Computed values

DFT-HSE06 predicts that a Ge dangling bond backed by two Si and one Ge near the interface of SiO2 on relaxed Si0.75Ge0.25(001) (0.9 Å into the Si0.75Ge0.25 from interface 1, total charge 0, reaction: Ge-H → bare Ge + H in a nearby bond) (remark: one path at one site in one model; more than one step, with one saddle converged; this method missed its lab check) has a forward barrier of 2.19 eV.